Compound & Space group & Case & Theory & Result & experiment \\
\hline
Al2ZnAg2 & C2/c, No. 15 & - & DFT-r2SCAN & ΔHf 0.00 eV/atom & - \\
Au3CuBa2As4 & P-4m2, No. 115 & - & DFT-r2SCAN & calculated Eg 0.00 eV & - \\
CuPtZr & I4mm, No. 107 & - & DFT-r2SCAN & number of 4d electrons per zirconium atom in filled states 3.1; barycentre of the filled part of the Zr 4d band referenced to the Fermi energy -3.05 eV; number of 5d electrons per platinum atom in filled states 8.9; barycentre of the filled part of the Pt 5d band referenced to the Fermi energy -3.83 eV; number of 3d electrons per copper atom in filled states 9.7; barycentre of the filled part of the Cu 3d band referenced to the Fermi energy -3.28 eV & - \\
VRbBr5 & Imm2, No. 44 & - & r2SCAN+U+rVV10 & ΔHf -1.05 eV/atom & - \\
InAlW2O8 & P-3m1 & - & r2SCAN+U & pressure coefficient of the band gap dE_g/dP -271 meV/GPa; calculated volume deformation potential of the band gap aV 9.08 eV; calculated direct-gap volume deformation potential aV 8.77 eV; bulk modulus 33.5 GPa & - \\
MgLaGeH & P4/nmm, No. 129 & - & DFT-r2SCAN & principal EFG component Vzz at the H site -0.15 ×10²¹ V/m²; H quadrupolar asymmetry parameter ηQ 0.00; H quadrupolar coupling constant CQ (absolute value) 0.010 MHz; highest NQR transition frequency for H 0.008 MHz & - \\
Mn6GaAl & P4/mmm & - & DFT-r2SCAN & elastic stiffness constant C11 148 GPa; elastic stiffness constant C12 32.7 GPa; elastic stiffness constant C13 71.5 GPa; elastic stiffness constant C33 98.3 GPa; elastic stiffness constant C44 95.7 GPa; elastic stiffness constant C66 76.9 GPa & - \\
C8H16Mn3N6O16 & P-1, No. 2 & - & r2SCAN+U+rVV10 & hole effective mass at 3° from [110] 4.1 m_e; hole effective mass at 2° from [1−10] 5.6 m_e & - \\
Sn3ZnIr4Sr2 & P-4m2, No. 115 & - & DFT-r2SCAN & principal EFG component Vzz at the Sr site 1.31 ×10²¹ V/m²; Sr quadrupolar asymmetry parameter ηQ 0.59; Sr quadrupolar coupling constant CQ (absolute value) 9.65 MHz; highest NQR transition frequency for Sr 1.56 MHz; principal EFG component Vzz at the Zn site 1.22 ×10²¹ V/m²; Zn quadrupolar asymmetry parameter ηQ 0.00 & - \\
MgBa2S3 & Pnma, No. 62 & - & r2SCAN+rVV10 & shear modulus 27.2 GPa; Young's modulus E 68.7 GPa; ν 0.26; ρ_calc 3.99 g/cm³; bulk modulus 47.6 GPa; A^U 0.13 & - \\
C8H12Cl2N6O4 & C2/c & - & DFT-HSE06 & calculated Eg 2.45 eV & - \\
In5Pd2Mg5 & C2/m, No. 12 & - & DFT-r2SCAN & imaginary dielectric function ε2 (interband only) at 3 eV 7.9; imaginary dielectric function ε2 (interband only) at 5 eV 3.0 & - \\
Rb3Pb2SnCl9 & P-3m1 & - & DFT-HSE06 & calculated Eg 2.12 eV & - \\
CrLa2B10 & Pbam, No. 55 & - & DFT-r2SCAN & elastic stiffness constant C44 115 GPa; elastic stiffness constant C55 115 GPa; elastic stiffness constant C66 196 GPa & - \\
Y4SiCBi & Cmcm & - & DFT-r2SCAN & Y-4d N(EF) per eV per Y atom 0.85; Si-3p N(EF) per eV per Si atom 0.10; C-2p N(EF) per eV per C atom 0.070; Bi-6s N(EF) per eV per Bi atom 0.009; Bi-6p N(EF) per eV per Bi atom 0.049 & - \\
CaMgPtIn & Cmc21 & - & DFT-r2SCAN & shear modulus 29.6 GPa; Young's modulus E 76.8 GPa; ν 0.30; ρ_calc 6.95 g/cm³; bulk modulus 63.4 GPa; A^U 0.89 & - \\
TiMn7Ca6Sr2O24 & P1, No. 1 & - & r2SCAN+U shifted to the HSE06 gap & refractive index extrapolated to infinite wavelength 2.58; electronic contribution to the dielectric constant 6.66; n at 589 nm 3.06; static electronic birefringence 0.046; double refraction for 589 nm light 0.239; direct-transition absorption onset at α = 1 × 10⁴ cm⁻¹ 2.10 eV & - \\
Sn3GaCu4Sr2 & P-4m2, No. 115 & - & DFT-r2SCAN & density of electronic states at εF 0.41 per eV per atom & - \\
Ta2Sr4O9 & P21/c, No. 14 & - & DFT-r2SCAN & electronic band gap at the r2SCAN level without SOC 4.24 eV & Ta2Sr4O9 (cubic): band gap = 4.81 eV (powder) \\
MoW3Se2S6 & P3m1, No. 156 & - & r2SCAN+rVV10 & valence-band hole effective mass within the ab plane 0.63 m_e; m*h,∥c 2.7 m_e & - \\
TiVMo2 & P4/mmm & - & DFT-r2SCAN & closest V–Mo contact distance 2.65 angstrom; closest Ti–Mo contact distance 2.73 angstrom & - \\
Sn4Cu8Eu3 & P63mc, No. 186 & 119Sn Mössbauer spectrum & DFT-r2SCAN & average isomer shift relative to CaSnO3 or SnO2 1.67 mm/s & - \\
CaY3Mg2 & P4/mmm & - & DFT-r2SCAN & largest sphere-integrated spin magnetic moment 0.16 μ_B & - \\
Na2MnCr2Se6 & C2/m & - & DFT-r2SCAN & Mn magnetic moment 3.38 μ_B; Cr magnetic moment 2.92 μ_B & - \\
Sr5Sb2O2 & Ima2, No. 46 & - & r2SCAN+rVV10 & average Sr Bader charge 1.44 e; average Sb Bader charge -2.05 e; average O Bader charge -1.54 e & - \\
MnPd6Te & P4/mmm & - & DFT-r2SCAN & K0 154 GPa & - \\
In2AuPd5 & Pbam, No. 55 & - & DFT-r2SCAN & number of 4d electrons per palladium atom in filled states 9.4; barycentre of the filled part of the Pd 4d band referenced to the Fermi energy -2.41 eV; number of 5d electrons per gold atom in filled states 9.7; barycentre of the filled part of the Au 5d band referenced to the Fermi energy -4.29 eV; number of 5s electrons per indium atom in filled states 1.1; barycentre of the filled part of the In 5s band referenced to the Fermi energy -5.86 eV & - \\
LiAuCm4O8 & Cmmm & - & DFT-r2SCAN & V/N 13.7 Å³/atom & - \\
Zn2PtMg8 & C2/m, No. 12 & - & DFT-r2SCAN & V/N 19.3 Å³/atom & - \\
PuTe3 & Cmcm, No. 63 & - & r2SCAN+rVV10 & density of electronic states at εF 0.40 per eV per atom & - \\
In5Pd6Ti & Cmmm, No. 65 & - & DFT-r2SCAN & bandwidth of hyperbolic dispersion 0.00 eV; average interband dielectric loss factor ε″ over the 800–2500 nm band 42 & - \\
Cs4U3Mo3O20 & P1 & - & DFT-HSE06 & calculated Eg 4.19 eV & - \\